[phonons at Γ and the response to a field (r2SCAN+rVV10)] Mg2CdS3 [Cmc21], temperature: 600, bands: hse06, carriers: electrons, doping: 19: static permittivity entered in the AMSET transport calculation = 7.0, effective polar optical phonon energy = 44 meV
[r2SCAN+U] GeV3O9 [Cc]: formation enthalpy = -2.19 eV per atom
[r2SCAN+U] Li4PbMnO6 [C2]: bulk modulus B0 = 94 GPa
[HSE06, with r2SCAN's spin-orbit correction] stannite CuZn2InS4 [I-42m]: calculated absorber energy bandgap (Eg) in the photodiode = 2.03 eV
[DFT (r2SCAN)] Sc5S6 (10-1) [C2/m]: specific surface energy = 0.62 J/m^2
[hybrid DFT (HSE06)] Ag2O3 [Fdd2]: calculated minimum direct energy gap = 2.12 eV, calculated energy gap including spin-orbit interaction = 1.91 eV, density ρ = 6.90 g/cc, energy relative to competing phases = 318 meV/atom [experiment: density 7.084 g/cm³]
[DFT (r2SCAN)] KCa(CO3)F [P-6m2]: calculated VBM–CBM gap = 4.97 eV
[DFT (r2SCAN)] Cs3SCl (102) [Pnma]: specific surface energy = 0.17 J/m^2
[r2SCAN+rVV10] β-Ga2O3: formation enthalpy = -2.15 eV per atom [experiment: formation enthalpy -259.9 kcal/mol (298 K)]
[r2SCAN+DMFT at 600 K with a fixed double counting] Dy2Fe14Al3 [R-3m]: relative change in resistivity for a tenfold reduction in the assumed scattering rate = 4 %, paramagnetic DMFT electronic thermal conductivity at 600 K = 9.9 W/m·K
[Boltzmann equation in r2SCAN, with Ag's mass set to 24] Ag2MgGeS4 [I-4], temperature: 300, mass of: Ag, mass: 24.0: coherence fraction κC/(κP + κC) at 300 K from r2SCAN BTE calculations with one element's mass modified = 16.61 %, four-phonon contribution to the total scattering rate of heat-carrying phonons at 300 K with one element's mass modified (BTE, r2SCAN) = 28.7 %, κ-weighted median phonon MFP at 300 K with mass substitution on one element (Boltzmann transport, r2SCAN meta-GGA) = 11.8 nm, κL along a at 300 K (BTE, r2SCAN, one element's mass modified) = 1.51 W/m·K, b-direction κph at 300 K from the Peierls–Boltzmann equation at the r²SCAN level, with one element assigned a different atomic mass = 1.51 W/m·K, lattice thermal conductivity along the c axis at 300 K (BTE, r2SCAN, one element's mass modified) = 1.39 W/m·K
[Boltzmann equation in the hybrid HSE06, with Cu's mass set to 107.9] TmCuTe2 [P3m1], temperature: 300, mass of: Cu, mass: 107.9: ⟨κl⟩ (300 K, BTE, HSE06, one element assigned a different mass) = 2.30 W/m·K, lattice thermal conductivity along the most conductive direction at 300 K from the Boltzmann transport equation (HSE06, atomic mass of one element changed) = 2.49 W/m·K, lattice thermal conductivity along the least conductive direction at 300 K (BTE, HSE06, atomic mass of one element changed) = 1.93 W/m·K, phonon thermal conductivity anisotropy (highest/lowest direction) at 300 K from the Boltzmann equation in HSE06, with mass substitution on one element = 1.29, average isotopically pure lattice thermal conductivity at 300 K (BTE, HSE06, atomic mass of one element changed) = 2.31 W/m·K, average phonon linewidth-to-frequency ratio at 300 K from the HSE06 Boltzmann transport equation with the mass of one element altered = 3.62 %
[DFT (r2SCAN)] KScGe2O6 [C2/c]: lattice thermal conductivity along the most conductive direction at 300 K (BTE, r2SCAN) = 6.16 W/m·K
[DFT (r2SCAN)] Hf2In4C5 [R-3m]: bulk modulus B0 = 133 GPa
[DFT (r2SCAN)] Nb3AlB8 [P6/mmm]: bulk modulus B0 = 255 GPa
[r2SCAN0] NiAs-type BaO: net magnetic moment μ = 0.00 μB per atom